Calculated properties

1. the reaction cyclo[CH2CH2CH2CH2CH2]* → cyclo[CH2CH2CH2CH2CH]* + H* on Ru(0001): rev-vdW-DF2 (remark: not checked against measurements) ΔEr (each adsorbed species calculated separately) -0.22 eV
2. dissociation of adsorbed Ir(cyclo[C(CHCH3)CHCHCHCH])(CO)2 into Ir(CO)2* and cyclo[C(CHCH3)CHCHCHCH]* on Ir(111): RPBE//rev-vdW-DF2 (remark: this method puts whole depositions too far uphill) ΔEr (each adsorbed species calculated separately) -0.40 eV
3. cyclo[CCHCHCHCH](ads) + O(ads) → cyclo[CCCHCHCH](ads) + OH(ads) on Rh(211): optB88-vdW//rev-vdW-DF2 (remark: not checked against measurements) ΔEr (each adsorbed species calculated separately) 0.14 eV
4. reaction Co(iPr-amd)2* → Co(iPr-amd)* + iPr-amd* on Co/Si-terminated CoSi(100), iPr-amd: N,N'-diisopropylacetamidinate: r²SCAN+rVV10//rev-vdW-DF2 (remark: this method puts whole depositions too far uphill; the energy of spin polarization is rev-vdW-DF2's; close to its periodic image, so may depend on the cell's size; may be off by tenths of an eV, from the treatment of spin; may be bound too weakly, as this method favours another spin; the slab's lower magnetic state isn't used) ΔEr (each adsorbed species calculated separately) -0.86 eV
5. reaction Cu(CF3C(O)CC(CF3)O)(vtms)* → Cu(vtms)* + CF3C(O)CC(CF3)O* on Al-terminated θ-CuAl2(001), vtms: vinyltrimethylsilane, SiC5H12: RPBE//rev-vdW-DF2 (remark: this method puts whole depositions too far uphill) ΔEr (each adsorbed species calculated separately) -0.81 eV
6. elementary step CH3NH* → CH3* + NH* on Si-terminated IrSi(011) (b < a < c setting): r²SCAN+rVV10//rev-vdW-DF2 (remark: not checked against measurements) ΔEr (each adsorbed species calculated separately) 0.16 eV
7. amorphous SiO2 with 4.1 OH per nm², reaction O-[C4H12NSi]* + Ta(NMe2)5 → O-Ta(NMe2)4* + [C4H12NSi]NMe2 (Ta(NMe2)5 = pentakis(dimethylamido)tantalum) at a full inhibitor layer of bis(dimethylamino)dimethylsilane (bound by SiMe2(NMe2)2 + H* → SiC4H12N* + C2H7N; 2.1 per nm²), 1.45 nm² cell: rev-vdW-DF2//r²SCAN+rVV10 (remark: not checked against measurements; one patch of a glass that a learned potential made; the slab has a lower form) reaction energy to the adsorbed products, relative to the separated reactants 1.47 eV, ΔE_rxn (separated reactants → separated products) 0.35 eV
8. bare Cu(111) surface, reaction Co(CO)3(NO) → Co(CO)2(NO)* + CO*, 0.88 nm² cell: r²SCAN+rVV10 (remark: not checked against measurements) reaction energy to the adsorbed products, relative to the separated reactants -1.68 eV
9. surface reaction CH2CO_ads → CH2_ads + CO_ads over Mo(111): RPBE//rev-vdW-DF2 (remark: not checked against measurements) ΔEr (each adsorbed species calculated separately) 0.14 eV
10. Al(CH3CH(CH2)CH3)2(ad) + Ti(CH3)Cl3(ad) → Al(CH3CH(CH2)CH3)2Cl(ad) + Ti(CH3)Cl2(ad) on γ-TiAl(110) (Al-terminated): optB88-vdW//rev-vdW-DF2 (remark: this method puts whole depositions too far uphill) ΔEr (each adsorbed species calculated separately) 0.31 eV
11. otherwise clean silicon(001)-2×1, strained by +1.5% in-plane, reaction GeH3* → GeH2* + H* (decomposition of an adsorbed fragment; the group's H moves to a surface Si atom that is three or more bonds from its site, and its Ge atom bonds to a surface Si atom that is two bonds from its site) at the two atoms of one dimer (Si-GeH3 and Si-H), 2.44 nm² cell: rev-vdW-DF2//r²SCAN+rVV10 (remark: not checked against measurements) energy of reaction -0.91 eV
12. surface reaction AlF(ads) + H(ads) → Al(ads) + HF(ads) on W(110): rev-vdW-DF2 (remark: this method puts whole depositions too far uphill) ΔEr (each adsorbed species calculated separately) 2.41 eV